When CsNaH₂ in P4/nmm, no. 129 is calculated with the Bethe-Salpeter equation (on r²SCAN's bands), the E_b^BSE (lowest singlet exciton) is 0.757 eV, the splitting between the lowest singlet and the lowest bright exciton is 0.000 meV, the energy of the first non-dark singlet exciton relative to the lowest singlet is 0.000 meV, the total oscillator strength of the first bright excitonic transition is 3.02 per nm³, the oscillator strength of the first bright exciton along its strongest polarization direction is 4.5 per nm³ and the exciton singlet–triplet splitting is 298.5 meV.
When KLiBaH4 in I4mm is calculated with the Bethe-Salpeter equation (on r²SCAN's bands), the E_b^BSE (lowest singlet exciton) is 0.646 eV and the exciton singlet–triplet splitting is 300.4 meV.
We ran the Bethe-Salpeter equation (on r²SCAN's bands) on NaScO₂ in Cmme, no. 67 (gap: G0W0) and found that its E_b^BSE (lowest singlet exciton) is 0.829 eV, its splitting between the lowest singlet and the lowest bright exciton is 274 meV, its energy of the first non-dark singlet exciton relative to the lowest singlet is 0.000 meV, its total oscillator strength of the first bright excitonic transition is 0.31 per nm³, its oscillator strength of the first bright exciton along its strongest polarization direction is 0.9 per nm³ and its exciton singlet–triplet splitting is 41.1 meV.
When Cs₃BiBr₆ in P4₂/m, no. 84 (gap: HSE06) is calculated with the Bethe-Salpeter equation (on r²SCAN's bands), the E_b^BSE (lowest singlet exciton) is 1.107 eV, the splitting between the lowest singlet and the lowest bright exciton is 0.000 meV, the total oscillator strength of the first bright excitonic transition is 0.53 per nm³, the oscillator strength of the first bright exciton along its strongest polarization direction is 1.6 per nm³ and the exciton singlet–triplet splitting is 640.8 meV.
When Cs3Ga3As4O12 in P-43m (gap: G0W0) is calculated with the Bethe-Salpeter equation (on r²SCAN's bands), the E_b^BSE (lowest singlet exciton) is 1.171 eV, the splitting between the lowest singlet and the lowest bright exciton is 279 meV, the energy of the first non-dark singlet exciton relative to the lowest singlet is 279 meV and the exciton singlet–triplet splitting is 703.3 meV.
When beta-K2SO4-type Cs₂ZnCl₄ is calculated with the Bethe-Salpeter equation (on r²SCAN's bands), the E_b^BSE (lowest singlet exciton) is 1.049 eV, the splitting between the lowest singlet and the lowest bright exciton is 0.000 meV, the energy of the first non-dark singlet exciton relative to the lowest singlet is 0.000 meV, the total oscillator strength of the first bright excitonic transition is 1.65 per nm³, the oscillator strength of the first bright exciton along its strongest polarization direction is 5.0 per nm³ and the exciton singlet–triplet splitting is 385.5 meV.
We ran the Bethe-Salpeter equation (on r²SCAN's bands) on CoScO3 in R3c and found that its E_b^BSE (lowest singlet exciton) is 0.725 eV, its energy of the first bright exciton relative to the lowest singlet is 340 meV, its total oscillator strength of the first bright excitonic transition is 0.31 per nm³, its oscillator strength of the first bright exciton along its strongest polarization direction is 0.5 per nm³ and its exciton singlet–triplet splitting is 501.9 meV.
We ran the Bethe-Salpeter equation (on r²SCAN's bands) on KWO₂N in Pbcm, no. 57 and found that its E_b^BSE (lowest singlet exciton) is 1.118 eV, its splitting between the lowest singlet and the lowest bright exciton is 20 meV, its energy of the first non-dark singlet exciton relative to the lowest singlet is 20 meV, its total oscillator strength of the first bright excitonic transition is 4.56 per nm³, its oscillator strength of the first bright exciton along its strongest polarization direction is 13.7 per nm³ and its exciton singlet–triplet splitting is 229.0 meV.
When NaN₃ in Pmmn, no. 59 is calculated with the Bethe-Salpeter equation (on r²SCAN's bands), the E_b^BSE (lowest singlet exciton) is 3.752 eV, the splitting between the lowest singlet and the lowest bright exciton is 2132 meV, the total oscillator strength of the first bright excitonic transition is 0.11 per nm³, the oscillator strength of the first bright exciton along its strongest polarization direction is 0.3 per nm³ and the exciton singlet–triplet splitting is 1060.0 meV.
When Rb₇Ag₃W₂O₈ in Cm, no. 8 is calculated with the Bethe-Salpeter equation (on r²SCAN's bands), the E_b^BSE (lowest singlet exciton) is 0.628 eV, the splitting between the lowest singlet and the lowest bright exciton is 126 meV, the energy of the first non-dark singlet exciton relative to the lowest singlet is 0.000 meV, the total oscillator strength of the first bright excitonic transition is 0.63 per nm³, the oscillator strength of the first bright exciton along its strongest polarization direction is 1.9 per nm³ and the exciton singlet–triplet splitting is 481.0 meV.
We ran the Bethe-Salpeter equation (on r²SCAN's bands) on Li2CaO2 in P-3m1 (gap: G0W0) and found that its E_b^BSE (lowest singlet exciton) is 1.190 eV, its splitting between the lowest singlet and the lowest bright exciton is 21 meV, its total oscillator strength of the first bright excitonic transition is 7.07 per nm³, its oscillator strength of the first bright exciton along its strongest polarization direction is 10.6 per nm³ and its exciton singlet–triplet splitting is 102.9 meV.
When CdB₂₁N₂₁ in P6̄, no. 174 (gap: G0W0) is calculated with the Bethe-Salpeter equation (on r²SCAN's bands), the E_b^BSE (lowest singlet exciton) is 1.165 eV, the splitting between the lowest singlet and the lowest bright exciton is 0.000 meV, the energy of the first non-dark singlet exciton relative to the lowest singlet is 0.000 meV, the total oscillator strength of the first bright excitonic transition is 2.13 per nm³, the oscillator strength of the first bright exciton along its strongest polarization direction is 3.2 per nm³ and the exciton singlet–triplet splitting is 1643.8 meV.
We ran the Bethe-Salpeter equation (on r²SCAN's bands) on RbK₃TiS₄ in R3m, no. 160 and found that its E_b^BSE (lowest singlet exciton) is 2.342 eV, its splitting between the lowest singlet and the lowest bright exciton is 179 meV, its total oscillator strength of the first bright excitonic transition is 0.14 per nm³, its oscillator strength of the first bright exciton along its strongest polarization direction is 0.4 per nm³ and its exciton singlet–triplet splitting is 237.6 meV.
We ran the Bethe-Salpeter equation (on r²SCAN's bands) on Na2O in Fm-3m and found that its E_b^BSE (lowest singlet exciton) is 0.657 eV, its splitting between the lowest singlet and the lowest bright exciton is 0.000 meV, its energy of the first non-dark singlet exciton relative to the lowest singlet is 0.000 meV, its total oscillator strength of the first bright excitonic transition is 3.95 per nm³, its oscillator strength of the first bright exciton along its strongest polarization direction is 4.0 per nm³ and its exciton singlet–triplet splitting is 99.8 meV.
We ran the Bethe-Salpeter equation (on r²SCAN's bands) on CsH in P-6m2 and found that its E_b^BSE (lowest singlet exciton) is 0.523 eV and its splitting between the lowest singlet and the lowest bright exciton is 0.000 meV.
We ran the Bethe-Salpeter equation (on r²SCAN's bands) on Sn₂(BO₃)Cl in P321, no. 150 and found that its E_b^BSE (lowest singlet exciton) is 0.455 eV, its splitting between the lowest singlet and the lowest bright exciton is 0.000 meV, its total oscillator strength of the first bright excitonic transition is 5.12 per nm³, its oscillator strength of the first bright exciton along its strongest polarization direction is 7.7 per nm³ and its exciton singlet–triplet splitting is 403.2 meV.
We ran the Bethe-Salpeter equation (on r²SCAN's bands) on zircon ScVO₄ and found that its E_b^BSE (lowest singlet exciton) is 0.734 eV and its exciton singlet–triplet splitting is 359.8 meV.
We ran the Bethe-Salpeter equation (on r²SCAN's bands) on KNaLi2(CO3)2 in P-3 and found that its E_b^BSE (lowest singlet exciton) is 3.121 eV, its splitting between the lowest singlet and the lowest bright exciton is 2199 meV and its exciton singlet–triplet splitting is 307.9 meV.
When NH4Br in P-43m is calculated with the Bethe-Salpeter equation (on r²SCAN's bands), the E_b^BSE (lowest singlet exciton) is 0.545 eV, the splitting between the lowest singlet and the lowest bright exciton is 0.000 meV and the total oscillator strength of the first bright excitonic transition is 6.69 per nm³.
When CsTa(PO₄)₂ in P3̄, no. 147 (gap: G0W0) is calculated with the Bethe-Salpeter equation (on r²SCAN's bands), the E_b^BSE (lowest singlet exciton) is 1.520 eV, the splitting between the lowest singlet and the lowest bright exciton is 223 meV, the energy of the first non-dark singlet exciton relative to the lowest singlet is 153 meV, the total oscillator strength of the first bright excitonic transition is 0.56 per nm³, the oscillator strength of the first bright exciton along its strongest polarization direction is 0.8 per nm³ and the exciton singlet–triplet splitting is 138.6 meV.
We ran the Bethe-Salpeter equation (on r²SCAN's bands) on TiOF₂ in P4mm, no. 99 and found that its E_b^BSE (lowest singlet exciton) is 2.536 eV, its splitting between the lowest singlet and the lowest bright exciton is 1139 meV, its total oscillator strength of the first bright excitonic transition is 0.18 per nm³ and its exciton singlet–triplet splitting is 326.6 meV.
We ran the Bethe-Salpeter equation (on r²SCAN's bands) on LiNbO3-type LiTaO₃ and found that its E_b^BSE (lowest singlet exciton) is 0.712 eV, its splitting between the lowest singlet and the lowest bright exciton is 172 meV, its total oscillator strength of the first bright excitonic transition is 1.52 per nm³ and its exciton singlet–triplet splitting is 173.4 meV.
When antiperovskite Na₃OCl is calculated with the Bethe-Salpeter equation (on r²SCAN's bands), the E_b^BSE (lowest singlet exciton) is 0.765 eV, the splitting between the lowest singlet and the lowest bright exciton is 0.000 meV, the energy of the first non-dark singlet exciton relative to the lowest singlet is 0.000 meV, the total oscillator strength of the first bright excitonic transition is 2.33 per nm³ and the oscillator strength of the first bright exciton along its strongest polarization direction is 2.3 per nm³.
When orthorhombic KCN in Pmmn, no. 59 (gap: G0W0) is calculated with the Bethe-Salpeter equation (on r²SCAN's bands), the E_b^BSE (lowest singlet exciton) is 3.410 eV, the splitting between the lowest singlet and the lowest bright exciton is 0.000 meV, the total oscillator strength of the first bright excitonic transition is 0.55 per nm³ and the exciton singlet–triplet splitting is 1369.0 meV.